Calculated properties

* amorphous HfO2 with 6.7 OH per nm², after adsorbing 5.0 HF per nm², reaction HF(g) → HF(surface, split or whole), 1.20 nm² cell: RPBE//r²SCAN+rVV10 (remark: not checked against measurements; a rebuilt layer, which a real surface needn't reach; one patch of a glass that a learned potential made) mean reaction energy (from zero up to this coverage) -0.88 eV, mean reaction energy (from 3.3 per nm² up to this coverage) -0.68 eV